Si in place of C close to the boundary between the SiO2 film and the 4H-SiC(1-100) substrate (4H-SiC region, 5.6 Å from interface no. 2, 4 Si in the site's first coordination shell) was studied in r²SCAN (remark: one site in one model; the same calculation in HSE06 missed its lab check), where its Et − Ev (+1/0), 4H-SiC equals 0.12 eV.